Calculated properties

crystal; case; method; remark; result
Si-on-Mo antisite defect 1.5 Å under the Si-terminated (110) face of Mo3Si; Si relaxes off the site; rev-vdW-DF2; -; "height of Si above the clean surface's top atoms -0.66 Å; displacement of Si from the lattice site 0.87 Å; distance from Si to the nearest Si 2.40 Å; distance from Si to the nearest Mo 2.48 Å; Bader charge of Si -0.08 e; largest displacement of a host atom 0.12 Å"
substitutional Si at a site 3.9 Å below the Pd(100) surface; -; rev-vdW-DF2; -; "height of Si above the clean surface's top atoms -3.85 Å; displacement of Si from the lattice site 0.03 Å; distance from Si to the nearest Pd 2.66 Å; Bader charge of Si 0.70 e; largest displacement of a host atom 0.07 Å"
single Si-for-Al substitution in the terminating Al plane of NiAl(100); -; rev-vdW-DF2; -; "height of Si above the clean surface's top atoms -0.04 Å; displacement of Si from the lattice site 0.04 Å; distance from Si to the nearest Ni 2.42 Å; distance from Si to the nearest Al 2.82 Å; Bader charge of Si -0.27 e; largest displacement of a host atom 0.04 Å"
Si penetration TS at Al3Ta(110) (Al-terminated); 1.4 Si atoms/nm², between its most stable site on the surface and that 2.15 to 5 Å deep; rev-vdW-DF2; the saddle leads to a state with a displaced host atom; "height of Si above the clean surface's top atoms -3.54 Å; distance from Si to the nearest Al 2.33 Å; distance from Si to the nearest Ta 2.67 Å; Bader charge of Si -2.35 e"
subsurface interstitial Si under the Al/Sc-terminated Al3Sc(111) surface; 1.1 Si atoms/nm², most stable site 2.15 to 4.3 Å deep; rev-vdW-DF2; "a host atom moved far off its site; metastable, as a structure with a displaced host atom lies over 1 eV lower"; "height of Si above the clean surface's top atoms -4.24 Å; distance from Si to the nearest Al 2.34 Å; distance from Si to the nearest Sc 2.80 Å; Bader charge of Si -2.46 e"
Si(ads) on the Cu (111) facet; 2.0 Si atoms/nm², most stable site; rev-vdW-DF2; -; "height of Si above the clean surface's top atoms 1.76 Å; distance from Si to the nearest Cu 2.31 Å; Bader charge of Si 0.31 e"
Si in place of one N atom 0.8 Å below the N-terminated ε-TaN(10-11) surface; Si relaxes off the site; rev-vdW-DF2; -; "height of Si above the clean surface's top atoms 0.35 Å; displacement of Si from the lattice site 1.35 Å; distance from Si to the nearest N 1.92 Å; Bader charge of Si -0.10 e; largest displacement of a host atom 0.26 Å"
substitutional Si atom in the top layer of Rh(110); -; rev-vdW-DF2; -; "height of Si above the clean surface's top atoms -0.20 Å; displacement of Si from the lattice site 0.20 Å; distance from Si to the nearest Rh 2.43 Å; Bader charge of Si 0.62 e; largest displacement of a host atom 0.07 Å"
Si in place of one Al atom in the top plane of the Al-terminated γ-TiAl(110) surface; indices of the four-atom cell; rev-vdW-DF2; -; "height of Si above the clean surface's top atoms -0.23 Å; displacement of Si from the lattice site 0.23 Å; distance from Si to the nearest Al 2.56 Å; distance from Si to the nearest Ti 2.67 Å; Bader charge of Si -1.52 e; largest displacement of a host atom 0.05 Å"
Si* on Al/Co-terminated CoAl(110); 1.5 Si atoms/nm², most stable site; rev-vdW-DF2; metastable, as a structure with a displaced host atom lies lower; "height of Si above the clean surface's top atoms 1.58 Å; distance from Si to the nearest Co 2.21 Å; distance from Si to the nearest Al 2.66 Å; Bader charge of Si 0.04 e"
Si in place of one Rh atom 3.3 Å below the Si-terminated MnP-type RhSi(011) surface; axes b < a < c; rev-vdW-DF2; a whole plane shifted sideways, so it may depend on the slab's size; "height of Si above the clean surface's top atoms -3.17 Å; displacement of Si from the lattice site 0.23 Å; distance from Si to the nearest Si 2.48 Å; distance from Si to the nearest Rh 2.54 Å; Bader charge of Si 0.28 e; largest displacement of a host atom 0.40 Å"
atomic Si on the stepped Ir(211) surface; 1.4 Si atoms/nm², most stable site; rev-vdW-DF2; -; "height of Si above the clean surface's top atoms 0.56 Å; distance from Si to the nearest Ir 2.44 Å; Bader charge of Si 0.79 e"
Si in place of one Ti atom 1.8 Å below the Si-terminated C54-TiSi2(111) surface; axes a < b < c, Si relaxes off the site; rev-vdW-DF2; the clean surface is partly reconstructed; "height of Si above the clean surface's top atoms -0.42 Å; displacement of Si from the lattice site 1.57 Å; distance from Si to the nearest Si 2.41 Å; distance from Si to the nearest Ti 2.64 Å; Bader charge of Si -0.23 e; largest displacement of a host atom 0.90 Å"
substitutional Si at a site 3.1 Å below the W(100) surface; -; rev-vdW-DF2; -; "height of Si above the clean surface's top atoms -3.13 Å; displacement of Si from the lattice site 0.06 Å; distance from Si to the nearest W 2.68 Å; Bader charge of Si -0.24 e; largest displacement of a host atom 0.10 Å"
substitutional Si atom in the top layer of Ru(10-11); -; rev-vdW-DF2; -; "height of Si above the clean surface's top atoms -0.04 Å; displacement of Si from the lattice site 0.06 Å; distance from Si to the nearest Ru 2.57 Å; Bader charge of Si 0.23 e; largest displacement of a host atom 0.06 Å"
substitutional Si at a site 2.2 Å below the Nb(110) surface; -; rev-vdW-DF2; -; "height of Si above the clean surface's top atoms -2.31 Å; displacement of Si from the lattice site 0.06 Å; distance from Si to the nearest Nb 2.80 Å; Bader charge of Si -0.88 e; largest displacement of a host atom 0.13 Å"
RhAl(110) slab with one Si atom substituted at the Al site 2.2 Å below its Al/Rh-terminated surface; -; rev-vdW-DF2; -; "height of Si above the clean surface's top atoms -2.17 Å; displacement of Si from the lattice site 0.01 Å; distance from Si to the nearest Rh 2.41 Å; Bader charge of Si 0.84 e; largest displacement of a host atom 0.07 Å"